Calculated properties

| formula | symmetry | system | functional | remark | result | measured |
|---|---|---|---|---|---|---|
| CaGeO3 perovskite | Pnma, no. 62 | +0.5% strain applied along the [001] axis | r2SCAN | - | lowest zone-center optical phonon frequency (negative if imaginary) 148.7 cm^-1; mean clamped-ion dielectric constant 4.083; direction-averaged n(0) 2.021 | - |
| titanium hafnium niobium carbide TiHfNbC3 | Imm2, no. 44 | - | PBEsol | - | formation enthalpy -0.9 eV per atom | - |
| rock-salt AgCl | Fm-3m | - | r2SCAN | - | a 5.545 Å; mass density 5.584 g/cm^3; average nearest-neighbour interatomic distance 2.772 Å; mean Cl–neighbor distance (6 nearest neighbors) 2.772 Å | a = 5.547 Å (sodium chloride structure), density 5.5 g/cm³ (cerargyrite, NaCl type) |
| CuGa3As2Te2 | P-4m2, no. 115 | +1% biaxial strain parallel to (110), zero out-of-plane strain | HISS | - | calculated minimum vertical band gap 1.182 eV; energy difference ΔE with respect to the unstrained lattice 2.234 meV per atom; mean biaxial stress (tension positive) 1.426 GPa | - |
| hafnium vanadium nitride Hf3VN | Pm-3m, no. 221 | - | r2SCAN | doubtful: a missing or small moment may come from starting with too little spin, or none | near-Fermi-level density of states (DOS, window half-width ≈ 0.2 eV) 0.693 states/eV per atom | - |
| Cd3BeN2O | P4/mmm, no. 123 | - | SevenNet-0 (machine-learned potential) | - | lowest zone-center optical phonon frequency (negative if imaginary) 62.58 cm^-1 | - |
| GaB4As3PSb | P1, no. 1 | - | PBEsol | - | low-frequency dielectric constant 12 | - |
| Na2SCl4IBr | I4, no. 79 | - | PBEsol+D3 | - | cell volume per atom 26 Å³ per atom | - |
| Ga4AsSb3 | Pmm2, no. 25 | - | PET-OMat-S (machine-learned potential) | - | formation enthalpy -0.2 eV per atom | - |
| intermetallic Ni3AgAu2In6 | R-3, no. 148 | +4.5% biaxial strain parallel to (0001), zero out-of-plane strain | HSE06 | - | near-Fermi-level density of states (DOS, window half-width ≈ 0.4 eV) 0.388 states/eV per atom; energy difference ΔE with respect to the unstrained lattice 41.75 meV per atom; mean biaxial stress (tension positive) 6.537 GPa | - |
| intermetallic V3Cu2 | I4/mmm, no. 139 | - | r2SCAN | - | cell volume per atom 13 Å³ per atom | - |
| Au2CaSiTe4 | I-42m, no. 121 | - | PBE0 | - | cell volume per atom 32 Å³ per atom | - |
| yttrium scandium aluminum nitride YScAl2N4 | P2/m, no. 10 | (001) in-plane biaxial strain of +1.2% | r2SCAN | - | cell volume per atom 11 Å³ per atom | - |
| Pd2Ni | I4/mmm | +3% uniaxial strain along [001] | EAM (force field) | - | lowest zone-center optical phonon frequency (negative if imaginary) 109.2 cm^-1 | - |
| Rb2LiBi | Cmcm | +2% biaxial strain in the (001) plane, other dimensions held | vdW-DF-C09 | - | lowest zone-center optical phonon frequency (negative if imaginary) 44.02 cm^-1 | - |
| Ag2InGaSeTe3 | P1, no. 1 | at a pressure of 4 GPa | PBEsol | - | calculated energy gap 0.3 eV | - |